| Crystal | Symmetry | System | Method | Remark | Surface energy per unit area [J m-2] |
|---|---|---|---|---|---|
| (100)-oriented NbO2 surface | P-1 | 8.3 Å thick layer | optB88-vdW | doubtful: it includes the strain energy of another functional's geometry | 1.0 |
| (100)-oriented Ga6Sn surface | P4/nbm | 8.6 Å thick layer | HSE | doubtful: it includes the strain energy of another functional's geometry | 0.6 |
| (11-20)-oriented CaNiO3 surface | R-3c | 10.6 Å thick layer | PET-OMAD-S (machine-learned potential) | - | 1.0 |
| (110)-oriented ordered Ta0.5Nb0.5W surface | Fm-3m | 6.8 Å thick layer | GGA-PBEsol | - | 3.2 |
| (010)-oriented Rb2PdPtO4 surface | Amm2 | 7.3 Å thick layer | SevenNet-l3i5 (machine-learned potential) | - | 0.2 |
| (11-20)-oriented CaLa2P surface | R-3m | 4.0 Å thick layer | GGA-PBEsol | - | 0.9 |
| (0001)-oriented DyOF surface | R-3m | 12.6 Å thick layer | GGA-PBEsol | - | 1.1 |
| (010)-oriented MgPb4Se5 surface | C2/m | 8.4 Å thick layer | WC | doubtful: it includes the strain energy of another functional's geometry | 0.4 |
| (10-10)-oriented La2Cu6P3 surface | P-62m | 12.4 Å thick layer | r²SCAN+SOC | doubtful: it includes the strain energy of another functional's geometry | 0.9 |
| HfPtAl | P-62m | (10-10) surface, 18.4 Å film | GGA-PBEsol | - | 2.3 |
| Y2Pt6Si | R-3m | (0001) surface, 11.5 Å film | r²SCAN+SOC | doubtful: it includes the strain energy of another functional's geometry | 1.1 |
| (010)-oriented BaCaFeN2 surface | C2/m | 9.9 Å thick layer | HSE | not the ground state; doubtful: it includes the strain energy of another functional's geometry | 0.7 |
| (100)-oriented NbPd4 surface | I4/m | 6.2 Å thick layer | GGA-PBEsol | - | 2.4 |
| (100)-oriented WRu3 surface | I4/mmm | 9.5 Å thick layer | r²SCAN | - | 3.3 |
| (001)-oriented TaPd2 surface | I4/mmm | 4.2 Å thick layer | optPBE-vdW | - | 2.1 |
| (100)-oriented SrPdRuGe2 surface | I-4m2 | 6.3 Å thick layer | LDA (VWN) | doubtful: it includes the strain energy of another functional's geometry | 1.5 |
| (10-10)-oriented LaScNiP2 surface | P63mc | 10.4 Å thick layer | r²SCAN | - | 1.8 |
| (100)-oriented CaPd2Zn2 surface | I4/mmm | 8.2 Å thick layer | GGA-PBEsol | - | 1.2 |
| (110)-oriented Sr4Cu2Al3 surface | C2/m | 15.5 Å thick layer | PET-MAD-S 1.6 (machine-learned potential) | - | 0.8 |
| (100)-oriented Sr2Pd2Al surface | Fdd2 | 10.2 Å thick layer | r²SCAN | - | 0.9 |
| (100)-oriented LaRhNiGa2 surface | P4/nmm | 4.3 Å thick layer | r²SCAN+rVV10 | - | 1.4 |
| K3BAs2 | C2/c | (110) surface, 12.6 Å film | HSE | - | 0.2 |
| LaScSe2 | R-3m | (11-20) surface, 7.9 Å film | GGA-PBEsol | - | 1.0 |
| (110)-oriented TiRuPtAl surface | P4mm | 11.1 Å thick layer | DFT-LDA | doubtful: it includes the strain energy of another functional's geometry | 1.8 |